Calculated properties

AgNa$_2$AsS$_4$ (space group I$\bar{4}$), $\mathrm{S_{Ag}}^{0}$, 32-atom supercell | r2SCAN | total spin magnetic moment of the cell 0.998 μ_B | largest single-site spin moment (m$_{max}$) 0.168 μ_B
Sn$_4$In$_3$AgBa$_2$ (space group P$\bar{4}$m2), $\mathrm{Ag_{In}}^{0}$ (5-fold site), 30-atom supercell | r2SCAN | D(E) averaged from about 0.4 eV below to about 0.4 eV above E$_F$ 0.330 states/eV per atom
In$_4$Ca$_9$N (space group P$\bar{1}$), $\mathrm{Ca_{i}}^{0}$, 28-atom supercell | HSE06 | D(E) averaged from about 0.4 eV below to about 0.4 eV above E$_F$ 0.578 states/eV per atom
Hg$_2$CdTe$_3$ (space group Pmm2), $\mathrm{Hg_{i}}^{0}$, 24-atom supercell | CAM-B3LYP | calculated width of the largest electronic gap close to E$_F$ 2.713 eV | calculated E$_{LUMO}$ − E$_{HOMO}$ 2.713 eV
BaCrNiAs2 (space group I-4m2), neutral Cr-on-Ni antisite, 25-atom cell, from the pure elements | r2SCAN (remark: doubtful) | E$_f$ 0.47 eV
cristobalite SiO$_2$ (space group P4$_1$2$_1$2) | LAK | calculated width of the largest electronic gap close to E$_F$ 6.052 eV | calculated E$_{LUMO}$ − E$_{HOMO}$ 6.052 eV; vs experiment: SiO2 (quartz, P3121): band gap = 9.0 eV (approximate)
AgLi$_4$Lu (space group P6/mmm) | SOGGA | calculated energy gap 0.00 eV
Zn$_5$SSe$_3$Te (space group R3m), (11$\bar{2}$0) face, film 6.0 angstroms in thickness | GAM | ionization potential (IP) 5.57 eV
Zn$_3$S$_2$Se (space group P3m1), (11$\bar{2}$0) face, film 3.9 angstroms in thickness | PBEsol | conduction band minimum below the vacuum level 3.27 eV
Al$_2$Cu$_2$S$_3$Se (space group C2), $\mathrm{Zn_{Al}}$, substituted fraction x = 1/8 | PBEsol | ΔE$_{sub}$ 1.23 eV
LiRuBi2O6 (space group P21/c), neutral Bi-on-Li antisite, 40-atom cell, from the pure elements | r2SCAN (remark: not the ground state) | E$_f$ 3.07 eV
Bi$_2$Sr$_3$Se$_6$ (space group R$\bar{3}$m), $\mathrm{Ge_{Bi}}$, substituted fraction x = 1/6 | HISS (remark: doubtful) | calculated width of the largest electronic gap close to E$_F$ 0.909 eV